DFT results

compound & space group & case & theory & remark & electron effective mass [m_e] \\
\hline
HfS2 & R-3m & - & LDA & - & 0.38 \\
CuAlSTe & No. 9 & - & vdW-DF-cx & - & 0.16 \\
FeC6Sn2N6 & No. 147 & - & revTPSS & - & 1.97 \\
MnGeCl4 & No. 12 & - & r2SCAN+rVV10 & doubtful & 1.87 \\
Fr2NiCl6 & No. 225 & - & HSE & - & 1.48 \\
Ga2Al2AsSb3 & No. 8 & - & r²SCAN & - & 0.08 \\
LiCuAlGaSe4 & No. 82 & - & PBEsol+D3 & - & 0.15 \\
PbSnTe2 & No. 38 & 2D sheet, 1L & r2SCAN+rVV10 & - & 0.11 \\
HgZn2SSe2 & Cm & - & r2SCAN+D4+SOC & - & 0.09 \\
Mg2HgSe3 & Cc & - & GGA-PBEsol & - & 0.13 \\
RaBe2P2 & No. 139 & - & HSE & - & 0.29 \\
TaGaOCl4 & C2 & sheet, 2 layers & HISS+SOC & - & 0.73 \\
In2S3 (indium sulfide) & No. 8 & - & mTASK & - & 0.46 \\
kermesite (antimony oxysulfide) & - & 2D sheet, 2-layer-thick film & BLYP+D3 & - & 1.18 \\
MnCr2O8 & No. 147 & 2D sheet, 1L & HSE & - & 3.00 \\
Mg2Zn4GeO8 & No. 139 & - & LDA & - & 0.26 \\
Y2SiGeO7 & No. 78 & - & LDA & - & 0.52 \\
Ge2Sb4STe7 & No. 6 & - & r2SCAN+rVV10 & doubtful & 0.23 \\
Ga2SeS & No. 160 & 2D sheet, 1L & LDA & doubtful & 0.44 \\
Cs3RbSr4Sb4 & No. 107 & - & HSE & - & 0.23 \\
Mg3HgTe2Se2 & No. 35 & - & PBEsol+D3 & - & 0.13 \\
HfPt2O6 & No. 162 & - & r2SCAN+D3(BJ) & - & 0.79 \\
Cs2SnBr3ClI2 & Fmm2 & - & HSE & - & 0.42 \\
Ge2STe & Pmc21 & sheet, 2 layers & LDA & doubtful & 0.18 \\
Zn2GeTe4 & I-42m & - & r2SCAN+SOC & - & 0.51 \\
In10AlGaP12 & Cm & - & r²SCAN & - & 0.10 \\
SrAg2S2 & No. 164 & - & GGA-PBEsol & - & 0.14 \\
Rb3LuF6 & No. 12 & - & GGA-PBEsol & - & 0.52 \\
KGeH3 (potassium germyl) & No. 11 & - & GGA-PBEsol & - & 0.81 \\
CsRbBi2S4 & C2 & - & r²SCAN & - & 0.59 \\
YGaI4 & No. 12 & 2D sheet, 2-layer-thick film & TASK & doubtful: the result may have an error that comes from the set-up or the analysis & 0.79 \\
SrMg2H6 & No. 162 & - & GGA-PBEsol & - & 0.50 \\